DFT results

formula, symmetry, functional, remark, result
SrFe2O6, P-31m, LDA, not the ground state, magnetic moment 0.6 μB per atom
Mg4TeSe3, P-43m, r²SCAN, -, density 3.431 g/cm³; mean distance to the nearest neighbour 2.611 Å; lattice constant a 6.068 Å; mean distance from Te to its 4 nearest neighbours 2.739 Å; mean distance from Se to its 4 nearest neighbours 2.593 Å